Pd₂SnTi, thin film exposing the (110) face, about 9 Å thick, with platinum in place of the outermost palladium
functional: PBEsol
calculated band-gap energy: 0.0 eV

Al₃CaPt [Fmm2, No. 42]
functional: LDA
calculated band-gap energy: 0.0 eV

Al₂NPTi₆ [C2/m, No. 12]
functional: PBEsol
calculated band-gap energy: 0.0 eV

Cl₂K [C2/m, No. 12], (010) slab, thickness t = 4.3 Å
functional: HSE12
calculated band-gap energy: 4.7 eV